Relaxed structures from a DFT study of Ti on Ga's site at the As core of the 30° Shockley partial in GaAs (F-43m)

They can include metastable forms and reference structures, such as a clean host or a free molecule. Learned potentials proposed many of the starting structures, and made any amorphous part.

The defect in the dipole's cell (As288Ga287Ti, charge -3, net moment 2 μB), relaxed in r2SCAN:
576
Lattice="21.4436 -19.6645 0.9696 20.3312 19.6645 -0.8532 0 0 16.0337" pbc="T T T"
As 12.496 9.4 -0.365
Ga 28.732 10.24 -0.288
As 17.201 6.131 -0.193
As 24.158 6.125 -0.157
Ga 19.518 6.942 -0.158
Ga 26.463 6.945 -0.209
As 19.495 9.395 -0.166
As 26.435 9.393 -0.21
Ga 14.828 10.21 -0.238
Ga 21.812 10.213 -0.157
As 14.854 12.673 -0.209
As 21.818 12.665 -0.117
Ga 17.186 13.485 -0.132
Ga 24.132 13.493 -0.14
As 24.163 15.938 -0.057
As 17.245 15.94 -0.044
Ga 19.577 16.773 -0.011
Ga 12.987 -2.919 0.229
Ga 26.859 -2.86 0.229
Ga 10.745 -6.309 0.423
As 10.763 -3.914 0.399
As 31.642 -3.584 0.39
Ga 31.624 -6.068 0.491
As 8.401 -6.997 0.602
Ga 6.129 -2.843 0.745
Ga 33.999 -2.806 0.859
Ga 4.047 0.381 1.034
As 6.31 -0.432 1.136
As 41.189 -0.429 1.113
Ga 38.915 0.411 1.165
As 4.266 2.851 1.25
As 34.159 -0.364 1.279
Ga 6.653 3.606 1.4
As 6.658 6.099 1.41
Ga 34.492 3.748 1.504
As 34.532 6.189 1.53
Ga 8.99 6.916 1.563
Ga 11.329 10.25 1.613
As 9.681 -0.64 1.661
As 11.434 2.783 1.701
As 32.191 2.996 1.671
As 13.694 6.122 1.714
Ga 29.913 7.001 1.667
As 29.901 9.435 1.688
Ga 13.734 3.657 1.787
Ga 27.68 3.682 1.845
As 27.626 6.136 1.787
Ga 16.015 6.94 1.797
Ga 22.999 6.944 1.848
As 16.003 9.399 1.779
As 22.973 9.396 1.842
Ga 18.327 10.212 1.835
Ga 25.284 10.221 1.804
As 25.285 12.668 1.842
As 30.04 -0.407 1.949
As 18.443 2.857 1.895
As 25.384 2.856 1.904
Ga 20.749 3.673 1.908
As 20.688 6.126 1.854
As 18.34 12.667 1.874
Ga 20.662 13.488 1.896
As 16.325 -0.421 2.045
As 23.221 -0.422 2.038
Ga 11.84 0.343 1.99
Ga 18.603 0.405 2.031
Ga 25.518 0.403 2.002
As 20.703 15.94 1.983
Ga 23.02 16.781 1.966
As 18.732 -16.79 2.213
Ga 21.054 -15.967 2.192
Ga 21.106 -6.142 2.247
As 14.138 -3.716 2.242
As 21.047 -3.688 2.173
Ga 16.421 -2.874 2.172
Ga 23.357 -2.874 2.181
As 21.116 -13.508 2.257
Ga 16.507 -12.671 2.308
Ga 23.444 -12.697 2.279
As 16.51 -10.222 2.322
As 23.458 -10.236 2.293
Ga 18.819 -9.409 2.283
Ga 25.786 -9.427 2.346
As 18.796 -6.956 2.256
As 25.772 -6.965 2.306
Ga 14.172 -6.163 2.31
As 28.051 -3.681 2.278
Ga 30.371 -2.821 2.315
Ga 11.896 -9.463 2.433
As 11.892 -7.039 2.43
Ga 28.096 -6.139 2.375
Ga 9.614 -3 2.354
Ga 32.167 0.656 2.373
As 30.455 -10.265 2.483
As 32.794 -6.935 2.531
Ga 7.26 -6.15 2.632
As 7.272 -3.714 2.706
Ga 35.135 -6.151 2.754
As 35.188 -3.692 2.842
Ga 37.545 -2.891 2.941
As 2.795 -0.425 2.982
Ga 0.531 0.412 3.035
As 37.78 -0.438 3.155
Ga 35.502 0.365 3.248
Ti 7.894 0.097 3.285
As 7.837 2.707 3.385
As 35.618 2.854 3.459
Ga 10.153 3.575 3.636
As 10.178 6.07 3.588
Ga 33.386 6.997 3.556
As 12.5 9.408 3.643
Ga 31.087 3.852 3.686
As 31.056 6.265 3.676
Ga 12.494 6.93 3.69
Ga 28.745 10.237 3.713
As 14.941 2.851 3.829
As 28.843 2.864 3.837
As 17.197 6.127 3.817
Ga 26.469 6.956 3.797
As 19.493 9.392 3.841
As 26.44 9.403 3.796
Ga 14.828 10.221 3.771
Ga 21.809 10.211 3.85
As 14.848 12.684 3.803
As 21.919 2.854 3.925
Ga 17.252 3.671 3.878
Ga 24.219 3.673 3.902
As 24.164 6.127 3.85
Ga 19.514 6.939 3.851
As 21.814 12.661 3.888
Ga 17.181 13.489 3.882
Ga 24.127 13.488 3.86
As 24.148 15.931 3.938
As 19.763 -0.417 4.049
As 26.628 -0.422 4.049
Ga 15.128 0.4 4.018
Ga 22.056 0.401 4.032
Ga 28.912 0.383 3.974
As 17.232 15.944 3.979
Ga 19.564 16.777 4.005
As 12.86 -0.444 4.079
As 22.194 -16.79 4.189
Ga 17.583 -15.967 4.235
Ga 24.545 -15.98 4.215
As 17.578 -3.689 4.189
As 24.533 -3.696 4.211
Ga 12.964 -2.895 4.232
Ga 19.877 -2.869 4.166
Ga 26.849 -2.868 4.246
As 17.647 -13.508 4.296
As 24.6 -13.514 4.283
Ga 19.962 -12.69 4.268
As 19.974 -10.232 4.286
Ga 15.355 -9.407 4.336
Ga 22.292 -9.418 4.291
As 15.332 -6.961 4.315
As 22.272 -6.962 4.262
Ga 24.592 -6.151 4.292
Ga 17.633 -6.14 4.259
Ga 26.944 -12.718 4.363
As 13.054 -10.234 4.428
As 26.961 -10.245 4.364
As 29.301 -6.94 4.406
Ga 10.718 -6.194 4.42
As 10.7 -3.765 4.392
As 31.658 -3.585 4.395
Ga 29.292 -9.419 4.463
Ga 31.629 -6.07 4.497
As 8.407 -6.991 4.602
Ga 6.109 -2.851 4.772
Ga 34.038 -2.846 4.853
Ga 32.252 0.652 4.856
Ga 3.914 0.407 5.02
As 6.127 -0.428 5.054
As 41.146 -0.424 5.149
Ga 38.864 0.408 5.211
As 4.256 2.861 5.244
As 34.371 -0.432 5.277
Ga 6.662 3.615 5.334
As 6.657 6.1 5.408
Ga 34.514 3.753 5.482
As 34.542 6.192 5.537
As 32.229 2.976 5.635
Ga 8.995 6.905 5.561
Ga 11.328 10.248 5.621
As 9.328 -0.52 5.65
As 11.411 2.794 5.695
As 13.687 6.12 5.722
Ga 29.91 7.017 5.706
As 29.898 9.45 5.71
Ga 13.718 3.652 5.798
Ga 27.673 3.69 5.824
As 27.623 6.144 5.795
Ga 16.009 6.937 5.804
As 16.002 9.397 5.785
As 22.969 9.392 5.849
Ga 18.327 10.208 5.843
Ga 25.28 10.217 5.812
As 25.275 12.662 5.846
As 30.241 -0.351 5.943
As 18.437 2.856 5.904
As 25.378 2.858 5.913
Ga 20.745 3.67 5.918
As 20.686 6.124 5.862
Ga 22.997 6.941 5.854
As 18.344 12.663 5.88
Ga 20.665 13.486 5.902
As 16.29 -0.417 6.043
Ga 11.557 0.337 6.018
Ga 18.578 0.404 6.032
Ga 25.482 0.403 6.038
As 20.71 15.938 5.988
Ga 23.027 16.781 5.969
As 23.195 -0.424 6.063
As 18.719 -16.791 6.226
Ga 21.043 -15.966 6.2
As 14.114 -3.697 6.25
As 21.042 -3.69 6.187
Ga 16.401 -2.869 6.18
Ga 23.351 -2.875 6.193
As 21.113 -13.507 6.266
Ga 16.513 -12.666 6.314
Ga 23.441 -12.693 6.283
As 16.511 -10.218 6.333
As 23.461 -10.231 6.3
Ga 18.821 -9.407 6.294
As 18.793 -6.955 6.269
As 25.782 -6.957 6.312
Ga 14.161 -6.144 6.318
Ga 21.104 -6.143 6.258
As 28.076 -3.662 6.282
Ga 30.401 -2.785 6.314
Ga 11.883 -9.421 6.437
Ga 25.79 -9.421 6.351
As 11.868 -6.986 6.421
Ga 28.108 -6.127 6.381
Ga 9.507 -2.848 6.364
As 30.455 -10.272 6.491
As 32.79 -6.936 6.542
Ga 7.249 -6.168 6.629
As 7.247 -3.741 6.707
Ga 35.129 -6.15 6.775
As 35.173 -3.69 6.879
Ga 37.525 -2.88 6.963
As 2.775 -0.423 7.006
Ga 7.497 0.301 7.054
Ga 0.524 0.416 7.055
As 37.698 -0.42 7.212
Ga 35.408 0.442 7.336
As 7.796 2.775 7.378
As 35.602 2.9 7.479
Ga 10.16 3.559 7.638
As 10.166 6.058 7.603
Ga 33.38 6.997 7.559
Ga 31.088 3.733 7.672
As 31.076 6.184 7.672
Ga 12.486 6.922 7.699
As 12.497 9.402 7.652
Ga 28.736 10.256 7.723
As 14.931 2.85 7.835
As 28.816 2.887 7.835
As 17.194 6.126 7.824
Ga 26.464 6.951 7.807
As 26.438 9.401 7.804
Ga 14.828 10.211 7.779
As 14.855 12.674 7.81
Ga 28.999 0.442 7.906
As 21.916 2.852 7.935
Ga 17.242 3.669 7.886
Ga 24.219 3.675 7.912
As 24.158 6.127 7.86
Ga 19.512 6.938 7.859
As 19.493 9.393 7.85
Ga 21.811 10.213 7.858
As 21.817 12.666 7.897
Ga 17.187 13.485 7.887
Ga 24.132 13.495 7.867
As 24.162 15.943 7.948
As 26.701 -0.411 8.024
Ga 15.071 0.394 8.008
Ga 22.026 0.399 8.048
As 17.246 15.939 7.977
Ga 19.578 16.773 8.012
As 12.789 -0.428 8.058
As 19.729 -0.418 8.06
As 22.192 -16.787 8.193
Ga 17.585 -15.962 8.25
Ga 24.54 -15.968 8.207
As 17.56 -3.686 8.198
As 24.544 -3.69 8.215
Ga 12.921 -2.872 8.237
Ga 19.862 -2.871 8.175
Ga 26.861 -2.86 8.246
As 17.648 -13.504 8.306
As 24.598 -13.507 8.29
Ga 19.963 -12.689 8.278
As 19.979 -10.231 8.294
Ga 15.346 -9.405 8.344
Ga 22.297 -9.417 8.299
As 15.317 -6.956 8.322
As 22.279 -6.96 8.269
Ga 17.621 -6.138 8.268
Ga 24.599 -6.147 8.298
Ga 26.942 -12.715 8.363
As 13.038 -10.221 8.43
As 26.96 -10.243 8.37
As 29.298 -6.942 8.415
Ga 10.699 -6.143 8.418
As 10.645 -3.712 8.38
As 31.643 -3.586 8.407
Ga 29.292 -9.421 8.468
Ga 31.625 -6.07 8.508
As 8.4 -6.979 8.608
Ga 6.139 -2.869 8.759
Ga 33.999 -2.808 8.878
As 6.231 -0.423 9.031
Ga 3.973 0.406 9.001
As 41.176 -0.43 9.165
Ga 38.906 0.41 9.203
As 4.237 2.866 9.246
As 34.161 -0.365 9.3
Ga 6.614 3.641 9.342
As 6.651 6.117 9.414
Ga 34.494 3.746 9.52
As 34.535 6.187 9.543
Ga 8.994 6.911 9.571
Ga 11.33 10.248 9.63
As 11.413 2.786 9.709
As 32.192 2.996 9.688
As 13.687 6.12 9.731
Ga 29.915 7.01 9.681
As 29.897 9.446 9.701
As 9.406 -0.549 9.804
Ga 13.716 3.654 9.806
As 27.628 6.141 9.802
Ga 16.01 6.937 9.814
As 16.003 9.398 9.796
Ga 25.278 10.214 9.819
As 18.429 2.853 9.911
As 25.386 2.858 9.919
Ga 20.739 3.667 9.925
Ga 27.682 3.686 9.861
As 20.682 6.121 9.871
Ga 22.993 6.939 9.865
As 22.968 9.391 9.858
Ga 18.327 10.212 9.852
As 18.345 12.669 9.892
As 25.273 12.659 9.855
Ga 20.669 13.49 9.913
As 23.224 -0.422 10.048
As 30.042 -0.408 9.965
Ga 18.538 0.4 10.041
Ga 25.521 0.404 10.015
As 20.719 15.944 10.002
Ga 23.044 16.78 9.983
As 16.235 -0.415 10.053
Ga 11.596 0.334 10.077
As 18.73 -16.79 10.233
Ga 21.05 -15.964 10.208
As 21.047 -3.69 10.187
Ga 16.378 -2.865 10.188
Ga 23.357 -2.875 10.196
As 21.116 -13.507 10.276
Ga 16.509 -12.671 10.323
Ga 23.442 -12.694 10.295
As 16.511 -10.222 10.335
As 23.459 -10.235 10.31
Ga 18.821 -9.41 10.298
As 18.796 -6.957 10.27
As 25.774 -6.965 10.322
Ga 14.146 -6.135 10.326
Ga 21.107 -6.144 10.262
As 14.085 -3.688 10.253
As 28.053 -3.682 10.294
Ga 30.372 -2.822 10.332
Ga 11.872 -9.396 10.44
Ga 25.787 -9.426 10.359
As 11.842 -6.949 10.43
Ga 28.098 -6.141 10.391
Ga 9.525 -2.855 10.431
Ga 32.168 0.656 10.391
As 30.454 -10.268 10.5
As 32.794 -6.937 10.549
Ga 7.247 -6.177 10.638
As 7.26 -3.751 10.712
Ga 35.135 -6.152 10.773
As 35.188 -3.693 10.861
Ga 37.546 -2.893 10.962
As 2.848 -0.422 11.015
Ga 7.562 0.364 11.036
Ga 0.565 0.41 11.072
As 37.775 -0.44 11.189
Ga 35.499 0.364 11.273
As 7.785 2.821 11.373
As 35.619 2.853 11.476
Ga 10.158 3.573 11.634
As 10.167 6.067 11.615
Ga 33.382 7.005 11.557
Ga 31.087 3.854 11.701
As 31.055 6.268 11.689
Ga 12.49 6.923 11.71
As 12.497 9.403 11.662
Ga 28.744 10.234 11.731
As 14.928 2.845 11.845
As 17.191 6.122 11.834
Ga 26.468 6.955 11.812
As 26.438 9.402 11.812
Ga 14.827 10.217 11.789
As 14.851 12.682 11.821
As 21.918 2.852 11.938
As 28.844 2.865 11.852
Ga 17.244 3.665 11.897
Ga 24.219 3.672 11.917
As 24.163 6.126 11.866
Ga 19.51 6.937 11.868
As 19.493 9.392 11.858
Ga 21.811 10.212 11.867
As 21.822 12.666 11.906
Ga 17.185 13.489 11.9
Ga 24.138 13.491 11.88
As 19.759 -0.42 12.037
Ga 22.053 0.399 12.034
Ga 28.912 0.383 11.988
As 17.241 15.944 11.996
As 24.177 15.942 11.963
Ga 19.576 16.776 12.023
As 12.762 -0.443 12.132
As 26.629 -0.422 12.062
Ga 15.06 0.392 12.058
As 22.196 -16.789 12.205
Ga 24.54 -15.974 12.227
As 17.57 -3.69 12.189
As 24.535 -3.697 12.225
Ga 19.87 -2.871 12.174
Ga 17.585 -15.968 12.254
As 17.649 -13.509 12.313
As 24.599 -13.512 12.302
Ga 19.964 -12.691 12.287
As 19.976 -10.233 12.302
Ga 15.353 -9.406 12.344
Ga 22.294 -9.42 12.309
As 15.326 -6.96 12.314
As 22.274 -6.963 12.278
Ga 24.593 -6.152 12.308
Ga 17.629 -6.141 12.267
Ga 12.932 -2.887 12.272
Ga 26.85 -2.868 12.261
Ga 26.939 -12.71 12.376
As 13.048 -10.224 12.414
As 26.96 -10.239 12.38
As 29.301 -6.94 12.423
As 10.642 -3.696 12.448
As 31.656 -3.585 12.412
Ga 29.293 -9.42 12.479
Ga 10.688 -6.144 12.461
Ga 31.629 -6.07 12.514
As 8.396 -6.994 12.62
Ga 6.169 -2.903 12.763
Ga 34.036 -2.847 12.871
Ga 32.247 0.654 12.872
As 6.345 -0.45 12.997
Ga 4.06 0.399 13.022
As 41.171 -0.425 13.176
Ga 38.882 0.409 13.234
As 34.362 -0.432 13.297
As 4.257 2.864 13.26
Ga 6.621 3.658 13.369
As 6.654 6.127 13.427
Ga 34.512 3.755 13.494
As 34.54 6.195 13.541
Ga 8.996 6.913 13.588
Ga 11.329 10.25 13.639
As 11.39 2.78 13.723
As 32.228 2.978 13.65
As 13.681 6.108 13.743
Ga 29.908 7.013 13.723
As 29.896 9.445 13.727
Ga 13.718 3.637 13.817
Ga 27.672 3.687 13.839
As 27.622 6.141 13.811
Ga 16.007 6.931 13.822
As 16.001 9.393 13.803
Ga 25.277 10.208 13.83
As 18.444 2.855 13.917
As 25.378 2.856 13.928
Ga 20.749 3.67 13.933
As 20.687 6.123 13.878
Ga 22.997 6.939 13.87
As 22.967 9.389 13.866
Ga 18.327 10.207 13.86
As 18.348 12.663 13.897
As 25.268 12.651 13.872
Ga 20.671 13.488 13.92
As 16.333 -0.426 14.024
As 30.237 -0.35 13.959
Ga 18.609 0.403 14.027
Ga 25.482 0.402 14.05
As 20.723 15.942 14.005
Ga 23.048 16.781 13.993
As 23.195 -0.425 14.068
As 18.726 -16.79 14.245
Ga 21.053 -15.969 14.224
As 21.042 -3.69 14.195
Ga 16.414 -2.878 14.189
Ga 23.351 -2.876 14.205
Ga 11.629 0.353 14.175
As 21.116 -13.509 14.286
Ga 16.512 -12.667 14.327
Ga 23.444 -12.696 14.308
As 16.511 -10.219 14.342
As 23.461 -10.234 14.32
Ga 18.82 -9.408 14.307
As 18.793 -6.956 14.277
As 25.781 -6.958 14.33
Ga 14.169 -6.165 14.327
Ga 21.104 -6.143 14.271
As 14.129 -3.719 14.251
As 28.075 -3.662 14.299
Ga 30.399 -2.784 14.331
Ga 11.888 -9.449 14.434
Ga 25.79 -9.422 14.372
As 11.879 -7.02 14.41
Ga 28.107 -6.126 14.398
As 30.455 -10.267 14.511
As 32.79 -6.935 14.559
Ga 9.542 -3.021 14.552
Ga 7.244 -6.199 14.653
As 7.236 -3.773 14.748
Ga 35.13 -6.15 14.791
As 35.173 -3.69 14.894
Ga 37.525 -2.88 14.977
As 2.886 -0.425 15.013
As 9.566 -0.646 15.136
Ga 0.603 0.408 15.057
Ga 7.348 0.36 15.12
As 37.695 -0.419 15.221
Ga 35.405 0.447 15.349
As 7.772 2.805 15.389
As 35.6 2.905 15.493
As 10.162 6.058 15.628
Ga 33.383 6.983 15.569
Ga 10.16 3.558 15.671
Ga 31.086 3.731 15.688
As 31.075 6.18 15.689
Ga 12.485 6.92 15.72
Ga 28.994 0.441 15.923
As 14.954 2.849 15.852
As 28.813 2.885 15.851
Ga 17.26 3.677 15.901
Ga 24.221 3.674 15.928
As 26.695 -0.411 16.041
Ga 15.237 0.405 16.025
As 21.92 2.851 15.95
As 13.006 -0.461 16.062
As 19.75 -0.419 16.065
Ga 22.04 0.398 16.059
As 22.21 -16.791 16.214
As 17.577 -3.693 16.206
As 24.541 -3.689 16.231
Ga 19.874 -2.871 16.187
Ga 17.585 -15.96 16.266
Ga 24.557 -15.983 16.252
As 17.645 -13.502 16.322
As 24.605 -13.518 16.312
Ga 19.962 -12.688 16.295
As 19.976 -10.23 16.31
Ga 22.295 -9.417 16.317
As 15.328 -6.971 16.332
As 22.276 -6.959 16.285
Ga 17.63 -6.144 16.28
Ga 24.597 -6.147 16.315
Ga 26.945 -12.718 16.4
As 13.045 -10.242 16.433
As 26.96 -10.244 16.391
Ga 15.35 -9.418 16.357
As 29.297 -6.939 16.432
Ga 29.29 -9.417 16.488
